crystal & space group & method & remark & ΔE_f [eV/atom] & experiment \\
\hline
MgScPtRh & F-43m & DFT-PBEsol & - & -0.9 & - \\
YPd2Si2 & I4/mmm & DFT-PBEsol & - & -1.0 & - \\
Ba3SrN4Br2 & P1 & DFT (LDA) & - & -1.7 & - \\
GaP & P-6m2 & MS-B86bl & - & 0.2 & GaP (F-43m): formation enthalpy = -24 kcal/mol, or -0.52 eV/atom (298 K) \\
Ti2N2O & C2/m & MS-B86bl & doubtful: it includes the strain energy of another functional's geometry & -1.8 & - \\
Ti3Pt4 & I4/mmm & DFT-r2SCAN & - & -0.9 & - \\
CdZn3Se3Te & Cm & DFT-HSE06 & - & -0.7 & - \\
Al4CS4 & Cmc21 & MACE-MPA-0+D3(BJ) (machine-learned potential) & - & -0.8 & - \\
Fr2NaBiH2F4 & I4/mmm & DFT-r2SCAN & - & -1.9 & - \\
ordered Cd0.5Mg0.5Se & Pmc21 & DFT-r2SCAN & - & -1.1 & - \\
Y4NbV3Si4 & I-42m & SevenNet-l3i5 (machine-learned potential) & - & -0.6 & - \\
Ca2SrBr6 & P-62m & DFT-HSE06 & - & -2.2 & - \\